DFT results

Crystal & Space group & System & Functional & Remark & Result \\
\hline
monoclinic Al6GaAs7 & #8 & neutral As antisite on the Al site (site 3 of 6), 42-atom cell & PBE+D4 & doubtful & calculated widest gap near the Fermi level 0.333 eV \\
YScAlN3 & P3m1 & (11-20) surface, 8.0 Å film & PBE & - & electron affinity 2.2 eV \\
tetragonal Al2InAs3 & #119 & - & PET-MAD-S 1.6 (machine-learned potential) & - & volume 25 Å³ per atom \\
α-CdSO4 & - & Sb at the Cd position, 1 in 4 & PBE & - & substitution energy 2.5 eV \\